Simulation summary

When adsorbed SiH4 on bare Mo(110) (associative (non-dissociative) adsorption at 0.89 nm⁻²) is calculated with r2SCAN+rVV10 (remark: partly dissociated, with a bond stretched by over 18%; at best metastable, as a reacted form is lower in r2SCAN+rVV10), the shortest Si(adsorbate)-Mo(surface) bond length is 2.51 Å, the shortest H(adsorbate)-Mo(surface) bond length is 1.81 Å and the largest Si-H bond length change, adsorbed minus free molecule is 0.268 Å.